First-principles data

formula	system	functional	nearest Cu neighbour distance from the Ta solute [Å]	Bader charge of solute Ta [e]	Ta solute Voronoi volume [Å³]
Ta at the Σ3 (111)[1-10] symmetric tilt grain boundary in fcc Cu	most stable site, one solute atom per 0.66 nm²	r2SCAN	2.58	1.19	12.3